Computed values

When Br substituting for S (site 1 of 8) in HfZr2SnS8 [P3m1] (1 in 24) is calculated with rVV10 (remark: doubtful: the moment doesn't fit the electron count, so bands are partly filled on this k-mesh), the total spin magnetic moment of the cell is 0.608 Bohr magnetons and the largest local magnetic moment (spin contribution) is 0.059 Bohr magnetons.
When an intermetallic Ti3Al(100) slab [#59] (9.2 Å film) is calculated with BLYP, the E_vac − E_F is 3.54 eV.
When Ta4CS5 [#12] is calculated with DFT (r2SCAN), the heat of formation is -1.11 eV atom⁻¹.
When Zr2O2TeS [#74] is calculated with rev-vdW-DF2, the m_h* (harmonic average over directions) is 0.510 mₑ.
We ran r²SCAN+SOC on the (11-20) face of LaAlSi2 (lanthanum aluminum silicide) [#164] (6.2 Å film) (remark: doubtful) and found that its mean density of states in a window of roughly ±0.2 eV centred on E_F is 0.272 states/eV per atom.
We ran Stillinger-Weber (force field) on a CdHg4STe4(010) slab [#44] (11.3 Å film) and found that its surface energy γ is 0.44 J/m².
When a neutral Cs vacancy in Cs2BiCl5 [I4mm] (32-atom cell) is calculated with AM05, the calculated max. energy gap near E_F is 3.406 eV and the calculated energy gap between occupied and unoccupied states is 0.000 eV.
When a neutral H interstitial defect in intermetallic MgZr2In [#139] (32-atom cell, from the pure elements) is calculated with DFT (LDA) (remark: doubtful: it includes the strain energy of another functional's geometry), the defect formation enthalpy ΔH_f is -0.88 eV.